| Compound | Space group | System | Theory | Remark | Result |
|---|---|---|---|---|---|
| Hf4S3Se2Te3 | P3m1 | - | hybrid DFT (HSE06) | - | computed electronic band gap 0.00 eV |
| La6N2O2SeS3 | Cm | - | DFT (r2SCAN) | - | E_f -2.64 eV atom⁻¹ |
| NaLiZnGeSe4 | Pc | - | PET-MAD-S 1.6 (machine-learned potential) | - | cell volume per atom 25.6 Å³/atom |
| In4Al3P4Sb3 | R3m | - | AK13 | - | electron band mass 0.16 m₀ |
| LaAu2Zn2 | I4/mmm | +1% uniaxial strain along [001] | hybrid DFT (HSE06) | - | lowest zone-centre optic mode frequency (negative when imaginary) 58.29 cm⁻¹ |
| TaNbCo2Ge2 | P-4m2 | - | DFT-PBEsol | - | highest phonon frequency at q = 0 for the cell used in the calculation 316.7 cm⁻¹; ΔE_mix vs. F-43m NbCoGe and F-43m TaCoGe -0.408 meV atom⁻¹ |
| Ta2Cu | P21/m | - | hybrid DFT (HSE06) | without LO-TO splitting | highest phonon wavenumber at q = 0 (without LO–TO splitting) 208 cm⁻¹ |
| Hf2ZrTiN2 | Amm2 | - | hybrid DFT (HSE06) | - | DOS near E_F (about ±0.4 eV) 0.335 states/eV per atom |
| Ru4Zn2AlGe | P4/mmm | - | DFT-PBEsol | - | lowest zone-centre optic mode frequency (negative when imaginary) 68.06 cm⁻¹; basal-plane ρ_e-ph at 300 K 12.77 μΩ·cm; phonon resistivity ρ_ph parallel to c at T = 300 K 14.87 μΩ·cm; electron-phonon mass enhancement parameter λ 0.471; electron mean free path at 300 K 4.497 nm |
| CsKLi2ZrSe4 | P2 | -3% uniaxial strain along [100] | DFT (r2SCAN) | - | static dielectric constant 10.3 |
| Y2Cu2GeSn | P-6m2 | in the La2Cu2GeSn lattice | DFT (r2SCAN) | without LO-TO splitting | highest phonon wavenumber at q = 0 (without LO–TO splitting) 203 cm⁻¹ |
| Ni2VPO7 | Cm | - | DFT-PBEsol | - | electron band mass 2.33 m₀ |